First-principles data

| Crystal | Symmetry | Theory | Volume [Å³ per atom] |
|---|---|---|---|
| Ca3Li4Si2N6 | C2/m, no. 12 | DFT-r2SCAN | 11.1 |